DFT results

We ran r2SCAN+rVV10 on the ligand transfer Cl* + H(Me2amd) → Me2amd* + HCl (Me2amd = N,N'-dimethylacetamidinate), which hands Me2amd to a top Mg atom (originally bonded to 5 Cl) on MgCl2 surface with (10-14) orientation (1.56 nm² cell) (remark: the product has a lower form) and found that its length of the new N-Mg bond in the product is 2.04 Å.